{"compound": "Ag₃Al", "space_group": "R3, #146", "method": "DFT-r2SCAN", "plasma energy in r2SCAN [eV]": 3.57, "resistivity at 300 K of a square wire 8 nm wide in r2SCAN [μΩ cm]": 51.4, "phonon-limited resistivity at 77 K by Ziman's formula in r2SCAN [μΩ cm]": 2.82, "Drude lifetime of the electrons at 300 K in r2SCAN [fs]": 24.2, "rise of the phonon-limited resistivity with temperature at 300 K in r2SCAN [% per K]": 0.359, "ratio of the highest to the lowest resistivity by direction in r2SCAN": 1.01}
{"compound": "MgIn8", "space_group": "I4/mmm", "method": "r²SCAN, from the optical spectrum", "plasma energy of the free electrons [eV]": 7.91}